{"compound": "amorphous Ga2O3 (a-Ga2O3)", "system": "Ga atom (bonded to 5 O at 1.84 to 2.04 Å), no defects, quench #8", "method": "HSE06 on r2SCAN geometries", "remark": "such values missed their lab check; a learned potential made the glass", "gallium-71 quadrupolar coupling C_Q [MHz]": 23.7}